First-principles data

O-terminated TiN(111) (1 ML of O on the sites of the next N layer, with H on one third of the O atoms), surface Ti atom (bonded to 2 O and 3 N, and to N of the adsorbate; 1.0 Å below the adsorbate-free surface's top heavy atom; one of 2 alike) beside adsorbed atomic N, surface coverage 1.08 nm⁻² | r2SCAN ΔSCF on r2SCAN+rVV10 geometries (remark: its lab check passed, but had no case like this; an idealized termination; a bond of the surface opens) | Ti 2p3/2 relative binding energy (substrate line set to zero) 0.65 eV | initial-state Ti 2p3/2 chemical shift referenced to the substrate signal 0.57 eV | relaxation contribution to the Ti 2p3/2 chemical shift with respect to the substrate peak 0.08 eV